DFT results

formula  space group  case  experimental value  theory  remark  result
HgBe6Te7  I-4m2  -  -  MACE-MPA-0 (machine-learned potential)  -  minimum optical phonon frequency ω<sub>min</sub> at the Γ point (imaginary modes negative) 27.28 1/cm
MgMoSe<sub>4</sub>  #13  -  -  r2SCAN+rVV10  doubtful: it includes the strain energy of another functional's geometry  heat of formation -0.55 eV/atom
Au<sub>3</sub>Ag  #25  -  -  HSE06 hybrid DFT  -  mean atomic volume 17.6 Å3/atom
BI3  P63/m  -  -  HSE06+D3  doubtful: two programs disagree under rev-vdW-DF2  CBM effective mass 1.99 m_e
Ca<sub>2</sub>Ti<sub>2</sub>O<sub>5</sub>  #47  -  -  MACE-MPA-0 (machine-learned potential)  -  mean atomic volume 12.9 Å3/atom
NbCo<sub>3</sub>Al<sub>2</sub>  #123  -  -  DFT (PBEsol)  -  density of electronic states g(E) within roughly 0.2 eV on either side of the Fermi level 0.534 states/eV per atom; Voigt–Reuss–Hill shear modulus 113.0 GPa; Young's modulus E in the Hill approximation 286.6 GPa; C11 342.5 GPa; C12 126.7 GPa; C13 147.1 GPa
Sn<sub>2</sub>Te<sub>3</sub>  #166  -  -  HSE06 hybrid DFT  -  calculated E<sub>g</sub> 0.00 eV
Ga3Al5PAs7  R3m  at 3 GPa  -  HSE06 hybrid DFT  -  volume change -3.637 %
cubic CsPbBr3  Pm-3m  -  a = 5.874 Å (perovskite, high-temperature form); CsPbBr3 (orthorhombic, Pnma): density = 4.86 g/cm³  r2SCAN meta-GGA  -  unit-cell parameter a 5.944 Å; density 4.584 g/cm^3; ⟨d<sub>NN</sub>⟩ 3.218 Å
Sr<sub>2</sub>ZnH<sub>6</sub>  #164  -  -  DFT-LDA  -  calculated direct band gap 1.271 eV
In<sub>4</sub>AlN<sub>4</sub>Sb  #160  under biaxial strain of +2% in the (0001) plane, other dimensions fixed  -  SOGGA  -  density of electronic states g(E) within roughly 0.2 eV on either side of the Fermi level 0.162 states/eV per atom
ordered Mg<sub>0.25</sub>Hg<sub>0.75</sub>S  #160  (11-20) plane strained biaxially by +4.5%  -  GAM  -  mean atomic volume 28.2 Å3/atom